Computed values

Crystal & Space group & Case & Theory & Remark & Result \\
\hline
Heusler FeCo2In & Fm-3m & at 3 GPa & r2SCAN meta-GGA & - & magnetic moment 1.4 μB per atom \\
RbFeCl4 & P4/mmm & - & HSE06 hybrid DFT & - & largest spin moment on one atom 3.999 μB \\
TlGeI$_3$ & Pm-3m, cubic & - & TPSS & - & formation energy -0.5 eV per atom \\
ordered Sc$_{0.5}$In$_{0.5}$N & P4/mmm, tetragonal & - & WC & doubtful & hole mass (harmonic mean over directions) 0.516 m_e \\